DFT results

[HSE06 hybrid DFT] Pb2RuBiO6 in P21/c, (001) surface, 8.3 Å film (remark: not the ground state): EA = 3.5 eV
[rev-vdW-DF2] SnBiSbTe4 in P2/m, 2D form, layer number N = 1: EA = 4.5 eV